| crystal | symmetry | system | functional | remark | result |
|---|---|---|---|---|---|
| Ti4N3 | R-3m | - | rev-vdW-DF2 | - | density of states N(E) averaged over approximately EF ± 0.2 eV 0.583 states/eV per atom |
| Sc2N | P-3m1, No. 164 | - | optB88-vdW | - | density of states N(E) averaged over approximately EF ± 0.2 eV 0.991 states/eV per atom; mean magnitude of the group velocity on the Fermi surface 2.317 10⁵ m/s |
| Ba2IrPdO6 | Fm-3m | - | DFT (LDA) | not the ground state | density of states N(E) averaged over approximately EF ± 0.2 eV 1.256 states/eV per atom |
| Hf2WS3Te3 | P3m1 | - | LDA (VWN) | - | density of states N(E) averaged over approximately EF ± 0.2 eV 0.322 states/eV per atom |
| TiCuPt | P63/mmc, No. 194 | on the lattice of TiIrPt | WC+SOC | - | density of states N(E) averaged over approximately EF ± 0.2 eV 0.782 states/eV per atom |
| CaLuS2 | P63/mmc | - | hybrid DFT (HSE06) | - | density of states N(E) averaged over approximately EF ± 0.2 eV 0.325 states/eV per atom |
| BaCd3S4 | P4/mmm | at 2 GPa | PBEsol+D3(BJ) | - | density of states N(E) averaged over approximately EF ± 0.2 eV 0.225 states/eV per atom |
| MgYCuZn | F-43m, No. 216 | - | SCAN | - | density of states N(E) averaged over approximately EF ± 0.2 eV 0.508 states/eV per atom; mean magnitude of the group velocity on the Fermi surface 5.740 10⁵ m/s |